First-principles data

r²SCAN+D3(BJ) gives a two-dimensional structure of CaHI (P4/nmm) (2 layers) a theoretical band gap of 4.1 eV.
DFT (r2SCAN) gives the (11-20) surface of zirconium niobium ruthenium carbide (ZrNbRuC) (P-6m2) (4.7 Å film) a theoretical band gap of 0.0 eV.
hybrid DFT (HSE06) predicts that Cs3RbGe2Cl6Br2 (Amm2) has a theoretical band gap of 2.4 eV.
HISS+SOC predicts that the (100) surface of magnesium cadmium mercury sulfide (MgCd2Hg2S5) (I-4m2) (6.2 Å film) has a theoretical band gap of 2.5 eV.
hybrid DFT (HSE06) gives Ca2Ru2BC (P4mm) a theoretical band gap of 0.0 eV.
HSE03 predicts that Fe3Pd2Ni2 (P-1) has a theoretical band gap of 0.0 eV.
hybrid DFT (HSE06) gives the (11-20) surface of Ca2NCl (P6_3/mmc) (9.0 Å film) a theoretical band gap of 2.2 eV.
HSE03 gives the Pr-Sn compound PrSn2 (Cmmm) a theoretical band gap of 0.0 eV.